{"formula": "Bi1 Mg1 O6 Te1", "sg": "No. 163", "xc": "r2SCAN", "size of the O NMR quadrupolar coupling C_Q [MHz]": 7.86, "highest nuclear quadrupole resonance frequency of oxygen [MHz]": 2.18}